DFT results

Calculations on a (111)-oriented surface of L12 Fe3Pt (8.5 Å thick) with PBE yield a work function of 4.91 eV.

Calculations on a (110)-oriented surface of Heusler FeCo2Ge [Fm-3m, no. 225] (4.0 Å thick) with PBE yield a work function of 4.45 eV.

Calculations on a neutral Zr interstitial in ZrPtGe2 [Pmn21] (32-atom cell) with r2SCAN yield a density of states within about 0.4 eV of the Fermi level of 0.389 states/eV per atom.

Calculations on a (101)-oriented surface of RbFe2Bi2 [I4/mmm, no. 139] (3.5 Å thick) with PBE yield a density of states within about 0.2 eV of the Fermi level of 0.645 states/eV per atom, a spin polarisation near the Fermi level of -39.96 % and a largest spin moment on one atom of 2.666 μB.